First-principles data

Crystal; Space group; Method; Remark; Enthalpy of formation [eV/atom]; lab value
MoSbAs; Cmc2_1; vdW-DF3-opt2; doubtful: it includes the strain energy of another functional's geometry; 0.01; -
PbSi9; Imm2; DFT (PBEsol); -; 0.12; -
aluminum arsenate; F-43m; RPA@r²SCAN; -; -2.22; AlAsO4 (P3121): formation enthalpy -1431.1 kJ/mol, or -2.4721 eV/atom (298.15 K)
MgMn2Au2Sn; Imm2; DFT (PBEsol); not the ground state; 0.06; -
MgCd4Se5; I-4m2; MS2; -; -0.73; -
Ga2PtZr; Cmcm; SCAN; doubtful: it includes the strain energy of another functional's geometry; -0.99; -
VNbLu2O8; I-4; DFT (PBEsol); -; -3.14; -
Ra2AsI; R-3m; PET-MAD-S 1.6 (machine-learned potential); -; -1.58; -
ordered W0.5Mo0.5Ru2Ag; Amm2; r2SCAN meta-GGA; -; 0.37; -
SnInCuS4; I-4; r2SCAN meta-GGA; -; -0.57; -
InBr3; C2/m; DFT-LDA; -; -1.15; formation enthalpy -97.2 kcal/mol (298 K)
RuAsP; Pmn2_1; TPSS; doubtful: it includes the strain energy of another functional's geometry; -0.46; -
Ba2ZnSn; Fm-3m; r2SCAN meta-GGA; -; -0.53; -
ordered Sc0.625In0.375N; R-3m; BEEF-vdW; doubtful: it includes the strain energy of another functional's geometry; -1.02; -
lithium oxide; Pnma; DFT-LDA; doubtful: it includes the strain energy of another functional's geometry; -1.96; Li2O (Fm-3m): formation enthalpy -143.1 kcal/mol (298.15 K)
Ca8BaAsP5; P1; DFT (PBEsol); -; -1.13; -
HfNiSn; P63/mmc; r²SCAN-L; doubtful: it includes the strain energy of another functional's geometry; -0.36; -
L12 Cu3Pd; -; optB88-vdW; -; -0.12; -
AgSrGe3; I4mm; rSCAN; doubtful: it includes the strain energy of another functional's geometry; -0.26; -
Zn2PdRu; Fm-3m; SCAN+rVV10; -; -0.19; -
ordered Ag2GeTe0.5S2.5; Cm; MACE-MPA-0 (machine-learned potential); -; -0.20; -
ordered CuIn0.5Al0.5Te2; I-42m; DFT (PBEsol); -; -0.25; -
Na2AcBiSe4; P2/m; HSE06 hybrid DFT; -; -1.35; -
SrCaHgF6; Imm2; r2SCAN meta-GGA; -; -3.36; -